DFT results

At the r2SCAN+rVV10 level, Cu on Mo's site in 3R-MoS2 (R3m) shows a Bader charge of the Cu atom (defect charge 0) of 0.67 e, a Bader charge of the Cu atom (defect charge -1) of 0.67 e and a Bader charge of the Cu atom (defect charge -2) of 0.64 e.
According to LAK on r2SCAN geometries, a Zn atom (with a share of the trapped electrons; neighbours O at 1.95 Å; H at 1.67 Å; nearest metal In at 2.56 Å; 1.22 Å from the defect) at an O vacancy holding one H (charge -1; as H on metal; the missing O was bonded to 1 In and 2 Zn; nearest metals Zn at 1.2 Å, In at 1.9 Å, Zn at 2.1 Å, Ga at 3.1 Å and Zn at 3.7 Å) in low-density a-InGaZnO4 model with ρ = 5.53 g·cm⁻³ (remark: such values missed their lab check; a learned potential made the glass; metals trap two of the electrons, and in HSE06 such forms are almost never as stable as charge +1; includes a lasting rearrangement of the glass) has a quadrupole coupling C_Q of ⁶⁷Zn of 41.9 MHz and a field-gradient asymmetry η of 0.10.